Simulation summary

Calculations on trigonal FrKAgAuTe2 (space group P-3m1) (2/2 superlattice) with PET-MAD-S 1.6 (machine-learned potential) yield a bulk modulus B0 of 26 GPa.

With PET-OMAD-S (machine-learned potential), we obtain for cubic V6PdPt (space group Pm-3) (1/1 superlattice) a bulk modulus B0 of 214 GPa.

With MACE-MPA-0 (machine-learned potential), we obtain for Cu3Ag3In2 (space group R-3m) (1 + 1 superlattice) a bulk modulus B0 of 88 GPa.

Calculations on body-centered cubic molybdenum with HSE06 yield a bulk modulus B0 of 288 GPa. In experiments on it, the bulk modulus is 272.5 GPa (bcc).